Computed values

| Crystal | Symmetry | System | Functional | Remark | Result |
|---|---|---|---|---|---|
| BaFSbZn | P4/nmm | - | r2SCAN+rVV10 | - | net moment 0.00 μB per atom |
| AlN4PTi | R3 | start: r²SCAN | G0W0 from r2SCAN | - | least direct gap by G0W0 from r2SCAN 3.69 eV; excess of the least direct gap over the band gap by G0W0 from r2SCAN 0.08 eV |
| CuH2S4 (20-3) | C2/m | - | r2SCAN+rVV10 | perhaps lowered by a distortion | surface energy 0.23 J/m² |
| Ba3IrO6 | P21/c | - | DFT (r2SCAN) | - | largest atomic moment 1.19 μB; magnetisation 0.00 T; lead of parallel spins over the best other order -24.3 meV per magnetic atom |